Computed values

| Crystal | Symmetry | Case | Functional | Remark | Result | expt. |
|---|---|---|---|---|---|---|
| Zr₂NbIn | P4/mmm | - | OFR2 | - | density of states N(E) averaged over approximately E_F ± 0.2 eV 1.005 states/eV per atom; mean carrier speed at the Fermi energy 3.456 10⁵ m/s | - |
| LiAg₂NbSe₄ | P4̄2m | - | PBEsol | - | elastic stiffness c33 28.09 GPa; elastic stiffness c44 3.36 GPa; Poisson's ratio (Voigt–Reuss–Hill average) 0.299 | - |
| Cu2GeSSe2 | Cmc21 | +2.4% biaxial strain in the (010) plane | vdW-DF-C09 | - | mean atomic volume 21.4 Å³/atom | - |
| HfO2 | Pca21 | +1% biaxial strain in the (100) plane | PET-OMAD-S (machine-learned potential) | - | orientation-averaged phonon thermal conductivity at 300 K 9.145 W/(m K); orientation-averaged phonon thermal conductivity at 300 K for isotopically pure material 9.169 W/(m K) | unstrained HfO2 (monoclinic, P21/c): thermal conductivity 1.14 W/(m K) |
| Rb₂SeCl₄Br₂ | I4/mmm | - | PET-MAD-S 1.6 (machine-learned potential) | - | mean atomic volume 30.3 Å³/atom | - |
| ZrTaIrSi₂ | F222 | - | r2SCAN | - | mean atomic volume 16.6 Å³/atom | - |
| PdCu | P6̄m2 | - | PBEsol | - | ρλ figure of merit for basal-plane transport 6.792 10⁻¹⁶ Ω m²; ρ_0λ along c 11.47 10⁻¹⁶ Ω m² | - |
| Al2CO | I-42d | +2% uniaxial strain along [100] | r2SCAN | - | total energy per atom referenced to zero strain 1.432 meV per atom; tension-positive uniaxial stress 2.196 GPa | - |
| LiCaCoH6 | F-43m | +2% biaxial strain in the (110) plane | HSE06 | - | calculated energy band gap 4.47 eV | - |
| germanous oxide | Imm2 | - | rVV10 | - | lowest zone-center optical phonon frequency (negative if imaginary) 119.3 1/cm | - |
| CsAgPo | P4/nmm | - | PBEsol+D3(BJ)-ATM+SOC | without LO-TO splitting | highest optical phonon frequency at Γ 104 1/cm | - |
| Be₃HgZn₂Te₆ | P3m1 | - | DD-r2SCANH | - | calculated minimum direct energy gap 1.954 eV | - |